Simulation summary

ωB97M(2)//PBE0-D3(BJ) predicts that the gas-phase reaction SiMe3(NEtMe) → SiHMe3 + MeN=CHMe (remark: not checked against measurements) has an activation enthalpy at 298 K (one step) of 326.8 kJ/mol.

r2SCAN+rVV10 gives a surface Zr atom (bonded to 6 O, and to F of the adsorbate; 1.2 Å below the adsorbate-free surface's top heavy atom) beside reacted F2 (split into 2 × F (on Zr)) on clean m-ZrO2(-111) (coverage 0.75 × 10¹⁴ cm⁻²) (remark: other products may be lower) a shortest bond length Zr-O of 1.99 Å, a longest bond length Zr-O of 2.68 Å and a bond length Zr-F (to the adsorbate) of 2.15 Å.

r2SCAN-D4//ωB97X-D3(BJ) predicts that dissociative electron capture by Rh(CO) in the gas phase to form Rh⁻ and CO (remark: not checked against measurements; an atom's spin-orbit lowering may be too small) has a thermochemical threshold energy at 0 K of 1.41 eV.

r2SCAN meta-GGA gives a free-standing (0001) slab, 0.43 nm thick, of tantalum(III) nitride (TaN) (P-6m2) (3 atomic planes thick, tantalum outermost on each side) (remark: magnetic here, unlike the bulk, perhaps spuriously) a relaxed interlayer spacing (layers 1 and 2 from the top) of 1.439 Å and a relaxed interlayer spacing (layers 2 and 3 from the top) of 1.439 Å.

LAK on r2SCAN geometries predicts that a Ga atom (bonded to 4 O; 3.03 Å from the defect) at interstitial H (charge -1; as H on metal; nearest metals Zn at 1.8 Å, In at 1.9 Å, Zn at 2.8 Å, Ga at 3.0 Å and Zn at 3.2 Å) in amorphous oxide with a metal composition of In:Ga:Zn = 1:2:1 (remark: such values missed their lab check; a learned potential made the glass; usually not the lowest form at this charge; includes a lasting rearrangement of the glass) has a quadrupole coupling C_Q of ⁷¹Ga of 38.0 MHz.

ωB97M-V//ωB97X-D3(BJ) gives the gas-phase dissociative electron attachment e⁻ + SnH2(OMe) → SnH(OMe)⁻ + H (remark: not checked against measurements) a thermochemical threshold energy at 0 K of 0.60 eV.

TASK on r2SCAN geometries gives bulk SiGe (F-43m) in which 0.926% of the silicon sites are occupied by boron (impurity density 2.2×10²⁰ cm⁻³) (chemically ordered alloy, periodic neutral impurities, r2SCAN lattice of the undoped host, spin-orbit coupling neglected) (remark: not checked against measurements) a dopant scattering potential for holes (rms matrix element times cell volume, between states 0.38 Å⁻¹ apart and 0.14 eV from the band edge) of 50 eV Å³.

RPBE + transition-state theory with a kT/h prefactor gives a near-interfacial regular In-O bond in model 2 of the amorphous SiO2/InGaZnO4 stack, both layers being amorphous (0.2 Å into the amorphous SiO2 from interface 2, total charge 0, reaction: In-O + H2O → In-OH + H-O) (remark: one path at one site in one model; the bonds that change differ from those named; the reactants have a lower arrangement; not checked against measurements) a log10 of the zero-point-corrected forward rate per second (at 125 °C) of 3.2 and a log10 of the zero-point-corrected forward rate per second (at 400 °C) of 7.4.

RPBE on r2SCAN geometries predicts that the recoil ejection of SiCl from the surface of (111) face of silicon with Cl at a coverage of 0.9 nm⁻² substituting for H in an original termination of one H per outermost atom (surface-normal impulse toward the vacuum on all of SiCl, linked to the slab by 3 Si–Si bonds, its Si located 2.09 Å below the uppermost atom, 1.15 nm² cell at 0 K) (remark: the same calculation in r2SCAN missed its lab check on differences between elements' cohesive energies) has a frozen-atom removal energy (to take neutral SiCl far away with every atom frozen) of 5.36 eV.

r2SCAN-D4//ωB97X-D3(BJ) predicts that gas-phase negative ion formation via e⁻ + SiCl3(NH2) → SiCl2(NH2) + Cl⁻ (remark: not checked against measurements) has a thermochemical threshold energy at 0 K of 1.04 eV.

harmonic transition-state theory on r2SCAN+rVV10//rev-vdW-DF2 predicts that CH3C(CH)OH(ads) → CH3C(CH)O(ads) + H(ads) on Si-terminated RhSi(011) (MnP type, axes b < a < c) (remark: the same calculation in rev-vdW-DF2 missed its lab check on barriers) has a log10 of the forward rate constant in s⁻¹ (200 °C) of 8.8, a log10 of the forward rate constant in s⁻¹ (300 °C) of 9.4, a log10 of the forward rate constant in s⁻¹ (400 °C) of 9.8 and a log10 of the backward rate constant in s⁻¹ (300 °C, per site at unit coverages) of 0.9.

HSE06 ΔSCF on r2SCAN+rVV10 geometries gives a C atom (in C5H5Mg; bonded to H, 2 C and Mg; one of 5 alike) of the adsorbed product of the step O-H* + MgCp2 → O-Mg(C5H5)* + CpH on hydroxylated α-Al2O3(0001), with 15.3 bridging OH per nm² (coverage 0.73 per nm²) (remark: its lab check passed, but had no case like this; the product may have lower forms) a core-level C 1s binding energy (from the vacuum level of the adsorbate-free surface, calibrated to one measured line) of 288.19 eV.